First-principles data

NiAs-type nickel bismuthide, (10-10) facet, film thickness 14.2 Å by DFT-PBEsol -> E_surf 0.86 J m-2
MoPt2-type VNi2, (110) facet, film thickness 8.1 Å by PET-OMat-S (machine-learned potential) -> E_surf 2.33 J m-2
ordered W0.75Mo0.25Si2 (space group Immm, no. 71), (010) facet, film thickness 3.9 Å by DFT (r2SCAN) (remark: doubtful: it includes the strain energy of another functional's geometry) -> E_surf 2.53 J m-2
tantalum(IV) carbide (space group F-43m, no. 216), (110) facet, film thickness 5.0 Å by DFT (r2SCAN) (remark: doubtful: it includes the strain energy of another functional's geometry) -> E_surf 2.40 J m-2; vs observed: TaC (phase not stated): mean surface energy 1.29 J/m² (1373 K)
WRuO4 (space group Cmmm), (010) surface, 3.4 Å film by DFT-PBEsol -> E_surf 0.91 J m-2
rock-salt lanthanum monoselenide, (001) facet, film thickness 12.2 Å by PBE+D4 (remark: doubtful: it includes the strain energy of another functional's geometry) -> E_surf 0.70 J m-2
Pt3Pd2 (space group R-3m, no. 166), (10-11) facet, film thickness 9.5 Å by MACE-MPA-0 (machine-learned potential) -> E_surf 1.86 J m-2
β-quartz-type beryllium difluoride, (10-11) facet, film thickness 6.6 Å by SevenNet-l3i5+D3(BJ) (machine-learned potential) -> E_surf 0.68 J m-2
α-PbO2-type germanium(IV) oxide, (100) facet, film thickness 4.3 Å by PBE+D3(BJ) (remark: doubtful: it includes the strain energy of another functional's geometry) -> E_surf 1.99 J m-2
VWN2 (space group Imm2, no. 44), (100) facet, film thickness 9.8 Å by r2SCAN+SOC (remark: doubtful: it includes the strain energy of another functional's geometry) -> E_surf 2.77 J m-2
rock-salt lead monoselenide, (110) facet, film thickness 6.5 Å by revPBE (remark: doubtful: it includes the strain energy of another functional's geometry) -> E_surf 0.48 J m-2
Ruddlesden-Popper Ba2PbO4 (space group I4/mmm), (001) surface, 19.9 Å film by PET-OMAD-S (machine-learned potential) -> E_surf 0.60 J m-2
CuPt-ordered InGaAs2 (space group R3m), (11-20) surface, 6.3 Å film by DFT-PBE -> E_surf 0.49 J m-2
Ru2N (space group R-3m, no. 166), (11-20) facet, film thickness 4.1 Å by WC (remark: doubtful: it includes the strain energy of another functional's geometry) -> E_surf 2.21 J m-2
sphalerite-type cadmium(II) telluride, (110) facet, film thickness 9.4 Å by DFT-PBE -> E_surf 0.20 J m-2
lautite (CuAsS), (001) facet, film thickness 8.0 Å by PET-MAD-S 1.6 (machine-learned potential) -> E_surf 1.11 J m-2